Calculations on interstitial Au in wurtzite GaN (P63mc) (charge 0, spin 1/2, about C1 symmetry, nucleus: N with 4 Ga at 1.93 to 1.98 Å, 3.08 Å from the atom with the most spin) with HSE06 yield an isotropic ¹⁴N hfcc of 26.3 MHz, a ¹⁴N anisotropic hyperfine constant b (A∥ = a + 2b) of 2.45 MHz, an integrated spin magnetization in the atom's Voronoi volume of 0.056 electrons, a s contribution to the site's PAW-sphere spin magnetisation of 0.009 electrons and a PAW-sphere p spin population of the atom of 0.031 electrons.